Simulation summary

Compound & Symmetry & Case & Method & Remark & Migration barrier for diffusion within the (001) plane (without zero-point energy) [eV] & Migration barrier for diffusion within the (001) plane (with zero-point energy from r2SCAN) [eV] \\
\hline
Ta2AlC & P63/mmc & B migration by the interstitial mechanism, at rest B takes a site of C and pushes that atom out & RPBE on rescaled r2SCAN geometries & not checked against measurements; the lowest interstitial has a host atom off its site, which may take a high barrier to reach; in the undisturbed crystal it would dissolve less, bind to vacancies more strongly and perhaps move faster; reaching this path from the most stable site may cost more & 1.29 & 1.24 \\